DFT results

Crystal, Theory, Remark, Result
VC4O4F(H2O)2 in bilayer form, r²SCAN+rVV10, -, work of separation 0.391 J/m²; shear stiffness 45.9 GPa/nm; gap between the layers' outermost nuclei 0.373 Å
R-3m BaGeF6(11-20) covered by Pnma Nb2C(201), r²SCAN+rVV10, this method failed a lab check: work of separation, work of separation 0.567 J/m²
"Pnma LaGaO3(110) covered by P42/mnm MgF2(101), coincidence cell 3", r²SCAN+rVV10, -, work of separation 1.25 J/m²; shortest distance across 1.98 Å; interface dipole 1.24 eV
I4/mcm CuAl2(101) covered by Fm-3m TiN(100), r²SCAN+rVV10, -, work of separation 1.27 J/m²; shortest distance across 1.96 Å; contact potential -1.85 eV
"P63/mmc Re(10-10) covered by Fm-3m ZrN(100), coincidence cell 2", r²SCAN+rVV10, -, work of separation 3.17 J/m²; shortest distance across 2.17 Å; contact potential -2.68 eV
C2/m As2Te3(100) covered by P41212 SiO2(101), r²SCAN+rVV10, -, work of separation 0.804 J/m²; shortest distance across 1.85 Å; interface dipole 1.21 eV
P-4m2 Ga2AsP(100) [zincblende (110)] covered by Pm-3m SrTiO3(110), r²SCAN+rVV10, -, work of separation 1.27 J/m²; shortest distance across 1.97 Å; interface dipole -1.48 eV
I4/mmm La2O2Te(101) covered by Fm-3m NaF(100), r²SCAN+rVV10, -, work of separation 0.491 J/m²; shortest distance across 2.41 Å; interface dipole 0.0645 eV
I-42d AgAlTe2(101) covered by P-6m2 MoC(11-20), r²SCAN+rVV10, this method failed a lab check: work of separation, work of separation 1.69 J/m²
Fm-3m Li3Sb(100) covered by P-6m2 WC(10-10), r²SCAN+rVV10, this method failed a lab check: work of separation, work of separation 1.73 J/m²
Cm ScAl3N4(010) [wurtzite (11-20)] covered by Pmc21 AlGaN2(100) [wurtzite (11-20)], r²SCAN+rVV10, -, work of separation 4.70 J/m²; shortest distance across 1.87 Å; interface dipole 0.960 eV
P63/mcm Zr5Si3(10-10) covered by Fm-3m Pt(110), r²SCAN+rVV10, -, work of separation 5.83 J/m²; shortest distance across 2.34 Å; contact potential 1.69 eV